DFT (PBEsol) predicts that Y2BiAs [P4/mmm] has a volume per atom of 27.1 Å3/atom.